Simulation summary

When ZnSnSe2 in R3m is calculated with DFT-LDA, the harmonic average of the effective mass of holes over crystal directions is 0.238 m_0.